The reaction Si2H6(g) → SiH3* + SiH3* (dissociative adsorption; SiH3 goes to the N rest atom and SiH3 to the Al adatom) at an adatom and the nearest rest atom (bare Al and bare N) on 2×2 Al adatom structure of clean AlN(0001̄) (1.00 nm² simulation cell) was studied in HSE06-D3(BJ)//r2SCAN+rVV10 (remark: not checked against measurements), where its reaction energy from separated reactants to product equals -3.62 eV.
Within rev-vdW-DF2, the bimolecular surface reaction of MoF₆ and Si(CH₃)₃ adsorbates to MoF₅ and SiF(CH₃)₃ adsorbates on the (110) face of molybdenum (remark: this method puts whole depositions too far uphill; an adsorbed state has a lower form, perhaps behind a barrier) is found to have a Δ_rE for separately adsorbed species of -1.33 eV.